Computed values

SrGa2P2 (R-3m, No. 166)
functional: DFT (r2SCAN)
E_form: -0.79 eV/atom